In diffusion in fcc Ir (bulk); PBEsol (remark: the same calculation in r2SCAN missed its lab check); activation enthalpy of diffusion, including any defect formation enthalpy: 4.28 eV
O diffusion along the coincidence interface of Ru(0001) with O-terminated α-quartz SiO2(0001), matched at 13:4 surface cells, rotated by 13.9°, SiO2 strained by -0.9% and -0.9%; PBEsol (remark: the same calculation in r2SCAN missed its lab check; an idealized interface; some host atoms leave their sites in the lowest form; may depend on the cell's width); Q ∥ [2-1-10] (incl. any defect formation): 2.20 eV; Q ∥ [01-10] (incl. any defect formation): 2.20 eV; activation energy difference relative to bulk diffusion, along the easiest direction: 1.17 eV; activation energy in the easiest direction minus the bulk value, plus the segregation energy: -2.45 eV
P diffusion along the Σ9 (114)[1-10] symmetric tilt grain boundary in bcc Mo; RPBE (remark: the same calculation in r2SCAN missed its lab check); Q ∥ [1-10] (incl. any defect formation): 1.40 eV; Q ∥ [22-1] (incl. any defect formation): 3.11 eV; activation energy difference relative to bulk diffusion, along the easiest direction: -2.22 eV; activation energy in the easiest direction minus the bulk value, plus the segregation energy: -4.14 eV
O diffusion along the coincidence interface of Ru(0001) with Ta-terminated WC-type TaN(0001), matched at 16:13 surface cells, rotated by 13.9°, TaN strained by 2.2% and 2.2%; PBEsol (remark: the same calculation in r2SCAN missed its lab check; an idealized interface); Q ∥ [2-1-10] (incl. any defect formation): 1.97 eV; Q ∥ [01-10] (incl. any defect formation): 1.97 eV; activation energy difference relative to bulk diffusion, along the easiest direction: 0.93 eV; activation energy in the easiest direction minus the bulk value, plus the segregation energy: -2.89 eV
Bi diffusion along the coincidence interface of Cu(111) with Ru(0001), matched at 13:12 surface cells, rotated by 16.1°, Ru strained by -2.7% and -2.7%; PBEsol (remark: the same calculation in r2SCAN missed its lab check; an idealized interface); Q ∥ [-101] (incl. any defect formation): 1.50 eV; Q ∥ [1-21] (incl. any defect formation): 1.50 eV; activation energy difference relative to bulk diffusion, along the easiest direction: -0.07 eV; activation energy in the easiest direction minus the bulk value, plus the segregation energy: -0.56 eV
Mn diffusion along the Σ17 (410)[001] symmetric tilt grain boundary in fcc Cu; r2SCAN (remark: this method missed its lab check); Q ∥ [1-40] (incl. any defect formation): 2.00 eV
diffusion of nitrogen along the Σ5 (310)[001] symmetrical tilt grain boundary in body-centered cubic tungsten; PBEsol (remark: the same calculation in r2SCAN missed its lab check); Q ∥ [001] (incl. any defect formation): 1.15 eV; Q ∥ [1-30] (incl. any defect formation): 1.36 eV; activation energy difference relative to bulk diffusion, along the easiest direction: 0.39 eV; activation energy in the easiest direction minus the bulk value, plus the segregation energy: -1.99 eV
S diffusion along the coincidence interface of Rh(111) with O-terminated α-quartz SiO2(0001), matched at 13:4 surface cells, rotated by 13.9°, SiO2 strained by -1.5% and -1.5%; RPBE (remark: the same calculation in r2SCAN missed its lab check; an idealized interface); Q ∥ [-101] (incl. any defect formation): 2.03 eV; Q ∥ [1-21] (incl. any defect formation): 2.03 eV; activation energy difference relative to bulk diffusion, along the easiest direction: -0.05 eV; activation energy in the easiest direction minus the bulk value, plus the segregation energy: -2.11 eV
Zn diffusion along the coincidence interface of Rh(111) with Ti-terminated TiN(111), matched at 16:13 surface cells, rotated by 13.9°, TiN strained by -0.4% and -0.4%; r2SCAN (remark: this method missed its lab check; an idealized interface; metastable, as the host can rebuild around the defect); Q ∥ [-101] (incl. any defect formation): 3.18 eV; Q ∥ [1-21] (incl. any defect formation): 3.18 eV; activation energy difference relative to bulk diffusion, along the easiest direction: -0.30 eV; activation energy in the easiest direction minus the bulk value, plus the segregation energy: -0.44 eV
Al diffusion in bulk Rh; PBEsol (remark: the same calculation in r2SCAN missed its lab check); activation enthalpy of diffusion, including any defect formation enthalpy: 3.81 eV